First-principles data

## Sc8C2N3 (C2/m)
DFT (PBEsol) results
elastic Debye temperature θD: 650.5 K

## Bi3Sb3S2Te7 (P1), 2D form, 2 layers
HSE06+D3 results
average nearest-neighbor distance ⟨dNN⟩: 2.822 angstrom
vertical distance between the top and bottom atoms: 17.93 angstrom
average interlayer distance d: 10.36 angstrom

## PdNiSn, thin (010)-oriented layer, about 9 Å thick (on the ordered crystal's own axes), with Ag for the outermost Pd
DFT (PBEsol) results
vacuum work function: 4.46 eV

## InBi3Te4 (I4/mmm), (100) face, 16.0 Å film
HSE03 results
remark: doubtful
density of states N(E) averaged over approximately EF ± 0.2 eV: 0.409 states/eV per atom